When a two-dimensional structure of Hf2ZrS3Se3 (#157) (layer count 1) is calculated with r2SCAN+D3(BJ), the formation energy is -1.64 eV per atom.
When a neutral Nb monovacancy (VNb) (next to 4 Ge, 2 Nb, 4 Si and 2 Ti) in ordered TiNbSi1.25Ge0.75 (#6) (32-atom host supercell) is calculated with r2SCAN+SOC, the density of states within about 0.4 eV of the Fermi level is 0.571 states/eV per atom.
When LiCd2GaTe4 (#121) is calculated with PBEsol+D3(BJ), the theoretical band gap is 1.44 eV.
We ran N12 on Se replacing S (SeS) (next to 1 Cd and 3 Hg) in ordered Mg0.2Cd0.2Hg0.6S (#160) (1/20 substitution) and found that its theoretical widest gap near the Fermi level is 0.349 eV and its theoretical gap between filled and empty levels is 0.349 eV.
When a (110) film of Ta3NbMn2 (about 9 Å thick ({110} on the underlying cubic axes), with Re for the outermost Mn) is calculated with hybrid DFT (HSE06), the density of states within about 0.2 eV of the Fermi level is 0.650 states/eV per atom.
When Ta replacing Y (TaY) in YIr2 (#194) (x_Ta = 8.33%) is calculated with DFT (r2SCAN), the lattice constant a is 5.316 Å, the lattice constant c is 8.654 Å, the mean distance from the doped site to its 16 nearest neighbours is 3.103 Å and the change in volume per atom is -0.890 %.
We ran hybrid DFT (HSE06) on a neutral Fe vacancy (14-fold site) in Fe6Al2B (P-62m) (27-atom cell, from the pure elements) (remark: doubtful: it includes the strain energy of another functional's geometry) and found that its formation energy is 1.88 eV.
We ran MS-B86bl on a neutral Te-on-As antisite defect (TeAs) in Pd7ZnAs2Te2 (#139) (24-atom host supercell) and found that its density of states within about 0.4 eV of the Fermi level is 0.399 states/eV per atom.
When Hf5Rh4Zn (#123) is calculated with DFT (r2SCAN), the volume is 17.3 Å³ per atom.
When a neutral Sb vacancy in GaAlNSb (Cc) (40-atom cell, from the pure elements) is calculated with r2SCAN+D3(BJ)-ATM, the formation energy is 2.40 eV.
When GaN (#187) is calculated with DD-PBE0, the theoretical band gap is 2.59 eV. When GaN (P63mc) is measured, the band gap is 3.39 eV (bulk).
When In substituting for Ge in Ti5Ge3 (P-31m) (1 in 18) is calculated with BEEF-vdW, the density of states within about 0.4 eV of the Fermi level is 0.804 states/eV per atom.
When a neutral As monovacancy (VAs) (site 3 of 4) in Ga4Al3P3As4 (#160) (42-atom host supercell) is calculated with r2SCAN+rVV10, the net spin moment of the cell is 1 μB and the largest spin moment on one atom is 0.109 μB.
When the (100) facet of Rh2Si (#62) (film thickness 10.7 Å) is calculated with DFT-PBEsol, the surface energy is 2.57 J/m².
When Ga3NPSb (#44) is calculated with DFT (LDA), the formation energy is -0.13 eV per atom.
When PdPtOCl2 (#15) is calculated with LAK (remark: doubtful: it includes the strain energy of another functional's geometry), the energy of mixing from Pd2OCl2 and Pt2OCl2 in the I41/amd structure is -3.559 meV/atom.
When the (110) facet of orthorhombic IrSi (film thickness 7.0 Å) is calculated with DFT (LDA), the density of states within about 0.2 eV of the Fermi level is 0.485 states/eV per atom.
When Al substituting for Ga (site 1 of 2) in In2GaAs3 (R3) (1 in 4) is calculated with DFT (r2SCAN), the substitution energy is -0.39 eV.
When VSe2H (R3m) is calculated with PET-OMAD-S+D3(BJ) (machine-learned potential), the shear modulus (Hill average) is 47.65 GPa, the Young's modulus (Hill average) is 118.6 GPa, the elastic constant C11 is 202.2 GPa, the elastic constant C12 is 58.79 GPa, the elastic constant C13 is 38.66 GPa and the elastic constant C33 is 85.89 GPa.
When In substituting for Mg in Mg3Pt3Al2 (P63/mcm) (1 in 12) is calculated with SCAN+rVV10, the density of states within about 0.4 eV of the Fermi level is 0.331 states/eV per atom.
When Hf5CdSi4 (#1) (near configuration) is calculated with DFT (r2SCAN), the shortest distance between the two Cd atoms is 3.198 Å.
We ran DFT-PBEsol on the (10-10) facet of Co2Ni2Cu (#164) (film thickness 8.5 Å) and found that its work function is 4.54 eV.
When TaNb6 (#139) is calculated with hybrid DFT (HSE06), the theoretical band gap is 0.00 eV.
When In6GaP4As3 (#8) is calculated with DFT (r2SCAN), the lattice constant a is 29.97 Å, the lattice constant b is 4.186 Å and the lattice constant c is 5.924 Å.